Calculated properties

Task: estimate the DFT (PBE) result for a two-dimensional structure of WMoO₆ (in-plane strain: -1.5%, biaxial) (remark: doubtful).
Answer: ionization energy 8.11 eV

Task: estimate the DFT (PBEsol) result for Sn2SeO3 (space group R-3m) (remark: doubtful).
Answer: hole mass (harmonic mean over directions) 1.272 m_e

Task: estimate the PET-MAD-S 1.6 (machine-learned potential) result for LiSbTa₂N₄ (space group I4̄m2).
Answer: elastic constant C44 49.91 GPa, Poisson's ratio (Hill average) 0.302, longitudinal speed of sound in a polycrystal 5.654 km/s, transverse speed of sound in a polycrystal 3.011 km/s and elastic Debye temperature 451.7 K

Q: What does DFT (PBEsol) give for Y₄N₃F₃ (space group C2)?
A: The mean distance from the Y site to its first shell of neighbours is 2.304 Å.

Q: What does DFT (r2SCAN) give for TiWCo4 (space group R-3m)?
A: The density of states within about 0.4 eV of the Fermi level is 1.089 states/eV per atom, the spin polarisation near the Fermi level is -25.13 % and the largest spin moment on one atom is 1.664 μB.

Task: estimate the MACE-MPA-0 (machine-learned potential) result for VNbO₄ (space group I4̄m2) (+1% (100) biaxial strain).
Answer: energy relative to the unstrained cell 1.532 meV/atom and mean in-plane stress, positive in tension 1.900 GPa

Task: estimate the DFT (PBE) result for Tl₄VSnF₁₂ (space group P3̄m1).
Answer: largest spin moment on one atom 0.935 μB

Q: What does DFT (PBEsol) give for ZnF2 (space group P3121)?
A: The density is 3.939 g/cm³, the mean distance to the nearest neighbour is 1.902 Å and the mean distance from the Zn site to its 4 nearest neighbours is 1.912 Å.
When ZnF2 (rutile, P42/mnm) is measured, the density is 4.96 g/cm³ (X-ray).

Q: What does Stillinger-Weber (force field) give for Cd₆ZnS₇ (space group I4̄m2) (-1% (110) biaxial strain)?
A: The volume is 23.7 Å³ per atom.

Q: What does SCAN give for Cd4HfSnO8 (space group P2/m)?
A: The electron effective mass is 0.21 electron masses.

Q: What does DFT (PBEsol) give for GeSi₄ (space group R3m)?
A: The volume is 20.5 Å³ per atom.

Task: estimate the DFT (PBE) result for tetragonal zircon BiVO4 (space group I41/amd) (-1.2% uniaxial strain along [110]).
Answer: mean transverse strain 0.502 %